Computed values

r2SCAN+U predicts that K$_2$CrCl$_5$·H$_2$O (space group Pnma, No. 62) has an abs(C$_Q$) for Cr of 4.40 MHz, a position of the highest-frequency peak in the chromium NQR spectrum of 2.45 MHz, an EFG V$_{zz}$ (O) of -15.0 ×10²¹ V/m², an electric field gradient asymmetry η at the oxygen nucleus of 0.55, an abs(C$_Q$) for O of 9.26 MHz and a position of the highest-frequency peak in the oxygen NQR spectrum of 2.64 MHz.
r2SCAN+U gives K$_3$U$_2$ZrO$_9$ (space group P3m1, No. 156) a K 3p orbital occupancy per atom of 6.0, a centre of gravity of the occupied K 3p states with respect to the top of the valence band of -12.66 eV, a U 6d orbital occupancy per atom of 1.6, a centre of gravity of the occupied U 6d states with respect to the top of the valence band of -3.89 eV, a U 5f orbital occupancy per atom of 2.5 and a centre of gravity of the occupied U 5f states with respect to the top of the valence band of -2.27 eV.